Computed values

formula; space group; system; theory; remark; result
CdTe; F-43m; under uniaxial strain perpendicular to (100), in-plane lattice parameters fixed; r²SCAN; past the first instability in r2SCAN; "lowest vibrational frequency of a small supercell strained 27% in tension (rigid translations removed, imaginary shown as negative) -0.60 THz; lowest vibrational frequency of a small supercell strained 30% in tension (rigid translations removed, imaginary shown as negative) -1.29 THz; lowest vibrational frequency of a small supercell strained 33% in tension (rigid translations removed, imaginary shown as negative) -1.73 THz; lowest vibrational frequency of a small supercell strained 39% in tension (rigid translations removed, imaginary shown as negative) -2.34 THz"
HfS2; P-3m1; 1T, uniaxial stress, tensile along [2-1-10], other stress components fully relaxed; r²SCAN+rVV10; -; "lowest vibrational frequency of a small supercell strained 10% in tension (rigid translations removed, imaginary shown as negative) 1.34 THz; lowest vibrational frequency of a small supercell strained 12.5% in tension (rigid translations removed, imaginary shown as negative) 1.20 THz"
BeSe; F-43m; shear plane (111), shear direction [11-2], remaining stresses zero; r²SCAN; -; min. phonon freq. (42% shear strain, small-supercell q-points, excl. Γ acoustic modes, imaginary if < 0) 2.83 THz
Ni3Al; Pm-3m; ordered fcc (L1_2), tensile axis ∥ [100], σij = 0 except for the axial component; PBEsol; -; "lowest vibrational frequency of a small supercell strained 7.5% in tension (rigid translations removed, imaginary shown as negative) 2.67 THz; lowest vibrational frequency of a small supercell strained 10% in tension (rigid translations removed, imaginary shown as negative) 2.12 THz"
Ag3Sn; Pmmn; D0ₐ-type (b < c < a), uniaxial tensile stress along [100]; r²SCAN; -; lowest vibrational frequency of a small supercell strained 8.8% in tension (rigid translations removed, imaginary shown as negative) 0.98 THz
PtAl2; Fm-3m; fluorite phase, relaxed tensile test along [111], constant confining pressure of 4 GPa, σ and ε referenced to the hydrostatically compressed crystal; r²SCAN; past the first instability in r2SCAN; "lowest vibrational frequency of a small supercell strained 15% in tension (rigid translations removed, imaginary shown as negative) -0.83 THz; lowest vibrational frequency of a small supercell strained 17.5% in tension (rigid translations removed, imaginary shown as negative) -1.17 THz; lowest vibrational frequency of a small supercell strained 20% in tension (rigid translations removed, imaginary shown as negative) -2.08 THz; lowest vibrational frequency of a small supercell strained 30% in tension (rigid translations removed, imaginary shown as negative) -3.65 THz"
TiB2; P6/mmm; AlB2-type, (0001)[2-1-10] shear, other stress components relaxed; r²SCAN; -; min. phonon freq. (24.5% shear strain, small-supercell q-points, excl. Γ acoustic modes, imaginary if < 0) 2.05 THz
Si; P6_3/mmc; hexagonal-diamond structure, in shear on (10-10) along [-12-10], other stresses relaxed; r²SCAN; -; min. phonon freq. (21% shear strain, small-supercell q-points, excl. Γ acoustic modes, imaginary if < 0) 2.58 THz
W5Si3; I4/mcm; W5Si3-type structure, in tension along [001], other stresses relaxed; r²SCAN; past the first instability in r2SCAN; "lowest vibrational frequency of a small supercell strained 7.5% in tension (rigid translations removed, imaginary shown as negative) -1.77 THz; lowest vibrational frequency of a small supercell strained 12.5% in tension (rigid translations removed, imaginary shown as negative) -3.40 THz; lowest vibrational frequency of a small supercell strained 20% in tension (rigid translations removed, imaginary shown as negative) -4.00 THz; lowest vibrational frequency of a small supercell strained 30% in tension (rigid translations removed, imaginary shown as negative) -3.75 THz"
WC; P-6m2; WC-type structure, in tension along [2-1-13], other stresses relaxed; r²SCAN; -; "lowest vibrational frequency of a small supercell strained 10% in tension (rigid translations removed, imaginary shown as negative) 3.79 THz; lowest vibrational frequency of a small supercell strained 12.5% in tension (rigid translations removed, imaginary shown as negative) 2.56 THz"
CuZn; Pm-3m; under uniaxial tension along [100], all other stress components relaxed; r²SCAN; -; lowest vibrational frequency of a small supercell strained 3.8% in tension (rigid translations removed, imaginary shown as negative) 0.74 THz
GeTe; R3m; polar rhombohedral phase, (11-20)[-1101] shear, remaining stresses relaxed; r²SCAN; the structure may change to another form before the highest stress; min. phonon freq. (10.5% shear strain, small-supercell q-points, excl. Γ acoustic modes, imaginary if < 0) 0.88 THz